First-principles data

clean GaN(10-10), ordered monolayer of the amine C18H39N (R-NH2 → RNH2*, R = octadecyl), surface density 4.06 molecules per nm², 2 in each cell
functional: rev-vdW-DF2
remark: protons moved, so the layer isn't quite the equation's product
total number of gauche linkages in the tails: 0 per cell
average number of bonds anchoring the adsorbate to the surface: 1 per molecule
average N–Ga bond length (molecule–surface): 1.98 Å

Ir(C2H4)2(acac) adsorbed on Ir(111) precovered with 6.2 CH3 per nm², 1.61 nm² cell, acac: acetylacetonate
functional: rev-vdW-DF2
remark: this method missed its lab check on clean surfaces; it may split as it lands; it binds differently on the clean surface
ΔE_ads relative to the clean surface (positive = weaker adsorption): 1.76 eV

monoclinic HfO2 (P21/c), interstitial Fe, net spin 2 μB at charge 0 and 1 μB at charge -1
functional: r²SCAN
remark: such barriers missed their lab check, and real ones can be far lower
height of the crossing point above the initial-state minimum in the configuration coordinate diagram, electron capture at q = 0: 0.06 eV

F on O's site in amorphous Ga-Zn oxide (Ga:Zn = 1:5), mean over 3 sites with 1 Ga + 1 Zn around the defect's anion, Fermi level at the conduction band minimum, against ½F2 and ½O2
functional: HSE
remark: a learned potential made the glass; not checked against measurements
defect formation energy, q = +1: -0.49 eV

hydroxylated (101) face of α-cristobalite SiO2 with 4.9 OH nm⁻² present as single silanols, band of the Si-O stretch of OH bonded to Si (mixed with the motion of the slab's own bonds; the higher in wavenumber of 2 such; one mode per cell) at the reacting site after the step Ge-O-H* + HfCl4 → Ge-O-HfCl3* + HCl (earlier: GeCl4 binds at O-H and loses Cl as HCl, then H2O replaces the grafted group's Cl with OH, releasing HCl (three times)), 1.6 nm² supercell
functional: rev-vdW-DF2
remark: not checked against measurements; the product may have lower forms
absolute IR intensity A per cell (E-field perpendicular to the surface): 63 km/mol

reaction SiH3N(CH3)2* → N(CH3)2* + SiH3* on Co/Si-terminated CoSi(100) precovered with 3.2 Me-amd per nm², 1.56 nm² cell, Me-amd: N,N'-dimethylacetamidinate
functional: r²SCAN+rVV10//rev-vdW-DF2
remark: the same calculation in rev-vdW-DF2 missed its lab check on clean surfaces' barriers; the layer has a lower arrangement that the search missed; the energy of spin polarization is rev-vdW-DF2's; only an estimate, as no saddle converged; the slab's lower magnetic state isn't used
E_TS relative to the gas-phase reactant: 1.22 eV

Zn,W-codoped polar orthorhombic Hf0.5Zr0.5O2 (Pca2₁) with 3.12% Zn and 3.12% W on the cation sites, zero pressure, single Hf15Zr15ZnWO64 SQS realization, uniform (no nucleation or domain walls) switching via Pbcm with through-plane O displacement past the cations
functional: DFT-LDA
remark: the same calculation in r2SCAN+rVV10 missed its lab check; real films switch at far lower fields
intrinsic E_c from the steepest slope of the path (forward): 16.1 MV/cm
homogeneous-switching coercive field from the path's steepest slope, backward: 16.0 MV/cm

the reaction RuCp2* → Ru(Cp)* + (Cp)* on Al-terminated RuAl(100) precovered with 2.5 (Cp) per nm², 1.61 nm² cell
functional: harmonic transition-state theory on rev-vdW-DF2
remark: this method missed its lab check on clean surfaces' barriers; only an estimate, as no saddle converged; may be too fast, as any rise to the separated fragments isn't counted
log10 of the forward rate coefficient in s⁻¹ at 200 °C: -16.8
log10 of the forward rate coefficient in s⁻¹ at 300 °C: -11.8
log10 of the forward rate coefficient in s⁻¹ at 400 °C: -8.3
log10(reaction probability per collision from the gas) at 300 °C, site blocking by the layer ignored: -22.9

surface reaction CH3OH* → CH3* + OH* on Ru(0001) precovered with 1.9 (Cp)/nm², 1.59 nm² surface supercell
functional: r²SCAN+rVV10//rev-vdW-DF2
remark: the same calculation in rev-vdW-DF2 missed its lab check on clean surfaces' barriers; the clean surface's cell may differ in width
ΔE_a,app (covered − clean), with gas-phase reference states: 0.13 eV

wurtzite aluminium nitride, complex of a Li dopant on an Al site and a Si dopant on an Al site, charge 0, C1 symmetry, local vibrational mode: the 2nd highest of 2, mainly a stretch of N-Li, in a phonon gap
functional: r²SCAN
fractional contribution to the kinetic energy of the mode from one nitrogen atom located 1.95 Å from the defect lithium: 0.28
KE(defect Li)/KE(mode): 0.27
fraction of the mode's kinetic energy on a nearby Al atom: 0.08
fractional contribution to the kinetic energy of the mode from one nitrogen atom located 1.97 Å from the defect lithium: 0.06
angle of the mode eigenvector to the crystallographic c axis at the defect's lithium atom: 88 deg

Ag/Mo(211) (single adatom)
functional: transition-state theory on PBEsol with r²SCAN+rVV10's prefactor
remark: the same calculation in r2SCAN+rVV10 missed its lab check on barriers
single-path hopping rate in the most favourable direction at 25 °C: 3.1e+08 s⁻¹
single-path hopping rate in the most favourable direction at 100 °C: 1.6e+09 s⁻¹
single-path hopping rate in the most favourable direction at 250 °C: 1e+10 s⁻¹
single-path hopping rate in the most favourable direction at 400 °C: 3e+10 s⁻¹

clean C54 TiSi2(001) surface, F atom (bonded to C; F-C 1.35 Å; one of 3 alike) of intact adsorbed hexafluoroacetylacetone (enol), surface coverage 0.64 nm⁻²
functional: PBEsol ΔSCF on r²SCAN+rVV10 geometries
remark: not checked against measurements; the thin slab distorts; the surface is metastable, as it has a lower form
core-level F 1s binding-energy shift (relative to F bonded to C in gaseous Hhfac, F-C 1.35 Å, after adding the adsorbate-free surface's work function): -2.52 eV